Q: What does PBE0-D3(BJ)//ωB97X-D3(BJ) give for the gas-phase formation of Zn(CH3)I and CH4 from Zn(CH3)2 and HI by protonolysis (remark: the same calculation in ωB97M-V missed its lab check on activation energies)?
A: The activation enthalpy at 298 K (from separated reactants, singlet path) is 14.4 kJ/mol.

Task: estimate the HSE06 on r2SCAN geometries result for a Zn atom (bonded to 5 O; 2.72 Å from the defect) at interstitial H (charge +1; as a hydroxyl; nearest metals Zn at 2.3 Å, Zn at 2.6 Å, Zn at 2.7 Å, In at 2.8 Å and In at 2.8 Å) in amorphous In-Ga-Zn oxide (In:Ga:Zn = 4:2:3) (remark: such values missed their lab check; a learned potential made the glass).
Answer: quadrupole coupling C_Q of ⁶⁷Zn 7.0 MHz

Q: What does LAK on r2SCAN geometries give for a Ga atom (bonded to 4 O at 1.85 to 1.94 Å) in non-crystalline In-Ga oxide of metal composition In:Ga = 1:1 (no defects, quench #1) (remark: such values missed their lab check; a learned potential made the glass; the sign means little, as η is near 1)?
A: The quadrupole coupling C_Q of ⁷¹Ga is 11.4 MHz.

Q: What does transition-state theory on r2SCAN+rVV10 give for the reaction Ti-O + H2O → Ti-OH + H-O of one molecule with one Ti-O bond in amorphous SrTiO3 (at one 1.76 Å bond picked for a low transition state, with the attacked Ti bonded to 5 O, and the leaving O to 1 Ti and 2 Sr at angles of 96° and 141° to the bond) (remark: not checked against measurements; a learned potential made the glass; other bonds change too; may be several orders of magnitude too high; the search is unsure in glasses with a metal; includes the molecule's move from another atom, where it may react more easily; the attacked bond doesn't fully break; no tunnelling or back reaction)?
A: The log10 of the rate constant in s⁻¹ (once the molecule is beside the bond, 25 °C) is 12.1.

Task: estimate the LDA on PBEsol geometries result for random vacancies on the Si sublattice of WSi2 in I4/mmm (Si-site fraction 9%, overall site fraction 5.8/100).
Answer: density of states at the Fermi level 0.40 states/(eV atom)

Task: estimate the PBEsol on r2SCAN+rVV10 geometries result for a wurtzite-phase Al0.67Sc0.33N(0001) layer between two tungsten (110) contacts held at the same potential (6-cation-plane alloy film, zigzag-chain minority-cation order, W (bcc) strained to match, abrupt contacts, single-domain state) (remark: the same calculation in HSE06 missed its lab check; the film is so thin that its interfaces distort its middle).
Answer: electron barrier (interface that the polarization points away from) 0.67 eV, electron barrier (interface that the polarization points toward) 1.23 eV, hole barrier (interface that the polarization points away from) 2.16 eV and hole barrier (interface that the polarization points toward) 1.59 eV

Q: What does LAK on r2SCAN geometries give for an O atom (bonded to 3 Ga at 1.82 to 2.28 Å) in amorphous Ga2O3 (defect-free, quenched sample 3) (remark: such values missed their lab check; a learned potential made the glass)?
A: The quadrupole coupling C_Q of ¹⁷O is 4.59 MHz.

Task: estimate the PBEsol on HSE06 geometries result for an O vacancy (charge 0; 1.7 Å into the amorphous SiO2 from the interface; nearest its centre are Si at 1.4 Å, Si at 1.4 Å and O at 2.2 Å) in a stack of bilayer of a-Al2O3 on top of a-SiO2 (remark: atoms' shifts narrowly missed their lab check; one small model of the interface).
Answer: initial-state O 1s binding-energy shift caused by the defect (one atom 2.8 Å from the defect's centre, the lower in value of 2 sorts there) -0.11 eV, initial-state O 1s binding-energy shift caused by the defect (one atom 2.8 Å from the defect's centre, the higher in value of 2 sorts there) 0.21 eV, initial-state O 1s binding-energy shift caused by the defect (one atom 3.0 Å from the defect's centre) 0.17 eV, initial-state Si 2p binding-energy shift caused by the defect (mean over 2 atoms 3.4 Å from the defect's centre) 0.12 eV, initial-state O 1s binding-energy shift caused by the defect (one atom 3.4 Å from the defect's centre) 0.09 eV and initial-state Si 2p binding-energy shift caused by the defect (one atom 3.7 Å from the defect's centre) 0.10 eV